Computed values

GeSi7 [R-3m], Mg substituting for Si (next to 6 Si), 1 in 28
functional: GGA-PBEsol
substitution energy: 0.18 eV

FeRh6Pt [P4/mmm], Os substituting for Fe, 1 in 4
functional: r²SCAN
remark: doubtful
substitution energy: 0.32 eV